compound	space group	functional	remark	result
V11W2	No. 166	r2SCAN	metallic, and in good metals electrons carry most of the heat	bulk over shear modulus 2.65; longitudinal sound speed 5.63 km/s; transverse sound speed 2.82 km/s; mean sound speed 3.16 km/s; Debye temperature 391 K; minimum lattice thermal conductivity 1.1 W/(m K)
LaFeN3	No. 11	r2SCAN	-	formation energy -0.6 eV/atom
Zn2SnSe4	No. 111	r²SCAN+rVV10	-	hole mass (in the ab plane) 0.84 m_e; hole mass (along c) 0.45 m_e
Ca3Pd2As4	No. 12	r2SCAN	-	mean interband ε2 from 800 to 2500 nm 5.3